Calculated properties

## hexagonal MoAs₂ (P6̄m2), constrained to the CrAs₂ lattice
hybrid DFT (HSE06) results
remark: without LO-TO splitting
ω_max(Γ): 416 cm^-1

## tetragonal MgAu₅As (P4/mmm), constrained to the MgPt₅As lattice
MACE-MPA-0 (machine-learned potential) results
remark: without LO-TO splitting
ω_max(Γ): 299 cm^-1

## trigonal ordered Sn₀.₇₅Ge₀.₂₅S₀.₅Se₁.₅ (P3m1), biaxially strained by -0.8% in the (0001) plane
rVV10 results
remark: without LO-TO splitting
ω_max(Γ): 302 cm^-1

## rhombohedral LiAuH₂ (R3̄m)
optB88-vdW results
remark: without LO-TO splitting
ω_max(Γ): 1999 cm^-1